Calculated properties

Task: estimate the PBEsol result for CaCu3S3 (R-3, no. 148).
Answer: density of states N(E) averaged over approximately EF ± 0.4 eV 0.628 states/eV per atom

Task: estimate the rVV10 result for a Pt dopant on a Ta site (13-fold site) in Ta2Se (P4/nmm, no. 129) (1-in-16 replacement).
Answer: density of states N(E) averaged over approximately EF ± 0.4 eV 0.539 states/eV per atom

Q: What does PBEsol give for a sheet of MgZnBi?
A: The density of states N(E) averaged over approximately EF ± 0.4 eV is 0.231 states/eV per atom.

Q: What does TM give for Hf substituting for V in VMo (Pm-3m) (1 in 16)?
A: The density of states N(E) averaged over approximately EF ± 0.4 eV is 0.911 states/eV per atom.

Q: What does vdW-DF-cx give for a neutral native La interstitial in La3Pt2Zn4 (C2/m, no. 12) (27-atom host supercell)?
A: The density of states N(E) averaged over approximately EF ± 0.4 eV is 0.732 states/eV per atom.

Task: estimate the PBEsol result for FeCo2Pt (P4/mmm, no. 123).
Answer: density of states N(E) averaged over approximately EF ± 0.4 eV 1.052 states/eV per atom, spin polarisation of the electronic states near the Fermi level -38.95 %, arithmetic mean of the Voigt and Reuss shear moduli 111.8 GPa, polycrystalline Young's modulus (Hill) 288.1 GPa, elastic stiffness constant C11 318.5 GPa and elastic stiffness constant C12 184.5 GPa

Q: What does PBEsol give for Co substituting for Al (next to 8 Al and 4 Mn) in Mn5Al8 (R3m) (1 in 16) (remark: doubtful)?
A: The density of states N(E) averaged over approximately EF ± 0.4 eV is 0.725 states/eV per atom, the spin polarisation of the electronic states near the Fermi level is -12.08 %, the total spin moment per cell is 3.488 μB and the maximum site-projected spin moment is 1.368 μB.

Q: What does r²SCAN give for a neutral C vacancy (next to 6 Ti) in Ti7MoC4 (R3m, no. 160) (24-atom host supercell)?
A: The density of states N(E) averaged over approximately EF ± 0.4 eV is 0.745 states/eV per atom.

Q: What does r2SCAN+SOC give for a Bi dopant on a Sb site in Ni2AuInSb (P3m1, no. 156) (1-in-6 replacement)?
A: The density of states N(E) averaged over approximately EF ± 0.4 eV is 0.426 states/eV per atom.

Q: What does HSE06 give for a Zr dopant on a Co site in Co2B (I4/mcm, no. 140) (1-in-16 replacement)?
A: The density of states N(E) averaged over approximately EF ± 0.4 eV is 0.213 states/eV per atom, the spin polarisation of the electronic states near the Fermi level is 20.00 %, the total spin moment per cell is 21 μB and the maximum site-projected spin moment is 1.855 μB.

Q: What does HSE06 give for Mn3CoSi (P213)?
A: The density of states N(E) averaged over approximately EF ± 0.4 eV is 0.278 states/eV per atom, the spin polarisation of the electronic states near the Fermi level is 13.12 % and the maximum site-projected spin moment is 3.627 μB.

Q: What does PBEsol give for a neutral In vacancy in Nb2Ru3In (P4/mmm) (24-atom cell)?
A: The density of states N(E) averaged over approximately EF ± 0.4 eV is 0.692 states/eV per atom.